First-principles data

When a surface O atom (bonded to 2 Hf, and to Ga of the adsorbate; level with the adsorbate-free surface's top heavy atom) beside intact adsorbed GaEt3 on clean monoclinic HfO2(-111) slab (coverage 0.76 per nm²) is calculated with r2SCAN+rVV10, the minimum O–Hf bond length is 2.01 Å, the max. O-Hf bond distance is 2.06 Å and the substrate–adsorbate bond distance d(O–Ga) is 1.94 Å.